Simulation summary

Ta<sub>2</sub>W<sub>2</sub>Mo<sub>3</sub> (C2/m, No. 12), -2.4% (001) biaxial strain, out-of-plane dimension fixed by r2SCAN → electronic DOS in a window of about ±0.2 eV centered on the Fermi energy 0.417 states/eV per atom, elastic strain energy 38.14 meV/atom, direction-averaged in-plane stress σ<sub>ip</sub> (positive for tension) -16.14 GPa
YNbCoAu (Amm2), -0.75% uniaxial strain along [001] by LDA → electronic DOS in a window of about ±0.2 eV centered on the Fermi energy 0.536 states/eV per atom, ⟨v<sub>F</sub>⟩ 3.414 10⁵ m/s
NiAl<sub>7</sub> (P-6m2, No. 187) by PBEsol → electronic DOS in a window of about ±0.2 eV centered on the Fermi energy 0.394 states/eV per atom
ordered Ge<sub>0.5</sub>Si<sub>2</sub>Sn<sub>0.5</sub>C<sub>2</sub> (P3m1, No. 156) by PBEsol → electronic DOS in a window of about ±0.2 eV centered on the Fermi energy 0.159 states/eV per atom